Calculated properties

Q: What does DFT (r2SCAN) give for titanium(III) nitride (TiN) (Fm-3m) (under [100] uniaxial tensile stress) (remark: not checked against measurements; approximate; only a few wavevectors were tested)?
A: The ideal strength (true stress, limited by phonon instability) is 28.1 GPa and the nominal tensile strain at the onset of instability is 7.6 %.

Q: What does DFT (r2SCAN) give for GaN (P63mc) (wurtzite structure, in biaxial tension in (10-10), equal strains in the plane, free along its normal) (remark: not checked against measurements; approximate; only a few wavevectors were tested)?
A: The σ_true at first loss of stability (elastic instability) is 32.3 GPa and the biaxial engineering strain at first instability is 12.9 %.

Task: estimate the DFT (r2SCAN) result for elemental ruthenium (Ru) (P63/mmc) (under equibiaxial tensile strain in the (10-10) plane, relaxed along the normal) (remark: not checked against measurements; approximate; only a few wavevectors were tested).
Answer: ideal strength (true stress, limited by phonon instability) 29.7 GPa and biaxial engineering strain at first instability 5.5 %

Task: estimate the DFT (r2SCAN) result for aluminium nitride (AlN) (P63mc) (wurtzite phase, strained uniaxially along the (11-20) normal, zero transverse strain) (remark: not checked against measurements; approximate; only a few wavevectors were tested).
Answer: σ_true at first loss of stability (elastic instability) 50.8 GPa and nominal tensile strain at the onset of instability 23.6 %